Calculated properties

We ran ωB97X-D3(BJ) on gaseous Ta(NtBu)(NH2)3⁻ (doublet, anion of: triamido(tert-butylimido)tantalum) (remark: the ion is at best metastable) and found that its lowest spin population (Hirshfeld) on an individual amido ligand is 0.02 and its max Hirshfeld ρ_spin (one NH2 ligand) is 0.08.